DFT results

r2SCAN predicts that YLaRu2Sn2 (P4mm) (on the lattice of CaLaRu2Sn2) has a density of states within about 0.2 eV of the Fermi level of 0.652 states/eV per atom, a Drude plasma energy (mean over directions) of 2.692 eV, a Drude plasma energy (in the basal plane) of 2.866 eV, a Drude plasma energy (along c) of 2.307 eV, a resistivity times mean free path, ρλ (mean over directions) of 22.64 10⁻¹⁶ Ω m² and a resistivity times mean free path, ρλ (in the basal plane) of 19.40 10⁻¹⁶ Ω m².